formula; space group; system; theory; remark; defect formation energy [eV]
cubic Ti3Ga2N; #213; V(N) (q = 0) center, 24-atom supercell, referenced to the pure elements; DFT-HSE06; doubtful: it includes the strain energy of another functional's geometry; 4.29
monoclinic In8Te3Se2S3; #8; In(Te) (q = 0) center (site 1 of 3), 48-atom supercell, referenced to the pure elements; MS1; doubtful: it includes the strain energy of another functional's geometry; 0.41
monoclinic Ag2CdSnS2Se2; #5; S(Sn) (q = 0) center, 32-atom supercell, referenced to the pure elements; DFT-HSE06; doubtful: it includes the strain energy of another functional's geometry; 4.01
rhombohedral Ga2Al3N5; #160; V(N) (q = 0) center (site 3 of 5), 40-atom supercell, referenced to the pure elements; optB88-vdW; doubtful: it includes the strain energy of another functional's geometry; 3.83
Fe2Pt4Ni3; C2/m; neutral Ni vacancy (next to 4 Fe and 8 Pt), 36-atom cell, from the pure elements; MACE-MPA-0 (machine-learned potential); -; 1.09
trigonal In7GaP5As3; #156; V(P) (q = 0) center (site 2 of 5), 48-atom supercell, referenced to the pure elements; DFT-r2SCAN; -; 2.94
In7P6Sb; P1; neutral Sb interstitial, 28-atom cell, from the pure elements; optB88-vdW; doubtful: it includes the strain energy of another functional's geometry; 3.28
Ti4TaV3C4; R3m; neutral V vacancy, 24-atom cell, from the pure elements; DFT-HSE06; doubtful: it includes the strain energy of another functional's geometry; 3.83
trigonal CdZn3S3Se; #156; V(S) (q = 0) center (next to 3 Cd and 1 Zn), 32-atom supercell, referenced to the pure elements; TM; doubtful: it includes the strain energy of another functional's geometry; 2.19
tetragonal Pd5CuAs; #123; V(Pd) (q = 0) center (11-fold site), 28-atom supercell, referenced to the pure elements; PET-OMat-S (machine-learned potential); -; 1.06
monoclinic ZrTi2NiSi4; #6; V(Zr) (q = 0) center, 32-atom supercell, referenced to the pure elements; DFT-r2SCAN; -; 3.22
monoclinic Mg3Ni4P4; #12; V(Mg) (q = 0) center (6-fold site), 33-atom supercell, referenced to the pure elements; SOGGA; doubtful: it includes the strain energy of another functional's geometry; 1.57
arsenic telluride (As2Te3); -; V(As) (q = 0) center in a sheet, supercell of 35 atoms, under arsenic-rich conditions; MACE-MPA-0 (machine-learned potential); -; 0.65
CuRh2Sn2; Pmma; neutral Cu-on-Rh antisite (11-fold site), 30-atom cell, from the pure elements; DFT-HSE06; doubtful: it includes the strain energy of another functional's geometry; 1.13
hexagonal Ta5BGe3; #193; V(Ge) (q = 0) center, 36-atom supercell, referenced to the pure elements; DFT-PBEsol; -; 2.65
TiMoS2Se2; Pm; neutral S vacancy (site 2 of 4), 24-atom cell, from the pure elements; DFT (LDA); doubtful: it includes the strain energy of another functional's geometry; 3.99
Ti5V8; R-3m; neutral Ti vacancy (12-fold site), 52-atom cell, Ti-rich; DFT-r2SCAN; -; 1.81
tetragonal Zr4PtSi; #124; Pt(i) (q = 0) center, 24-atom supercell, referenced to the pure elements; PET-MAD-S 1.6 (machine-learned potential); -; 1.24
monoclinic ZrVO4; #13; H(i) (q = 0) center, 24-atom supercell, referenced to the pure elements; DFT-PBEsol; -; 0.53
Ag9In2Ga; P4/mmm; neutral Ag vacancy (site 4 of 4), 24-atom cell, from the pure elements; DFT-r2SCAN; -; 0.56
hexagonal Mg14YSn; #187; V(Mg) (q = 0) center (next to 10 Mg and 2 Sn), 32-atom supercell, referenced to the pure elements; TPSS; doubtful: it includes the strain energy of another functional's geometry; 0.91
orthorhombic Sr7Pd2Ag2; #44; V(Ag) (q = 0) center (7-fold site), 33-atom supercell, referenced to the pure elements; DFT-r2SCAN; -; 0.51
tetragonal PdZn3; #139; Zn(Pd) (q = 0) center, supercell of 36 atoms, under zinc-rich conditions; optPBE-vdW; doubtful: it includes the strain energy of another functional's geometry; 0.26
orthorhombic TiMo3S6Se2; #25; S(Se) (q = 0) center, 24-atom supercell, referenced to the pure elements; DFT-r2SCAN; doubtful: it includes the strain energy of another functional's geometry; -0.40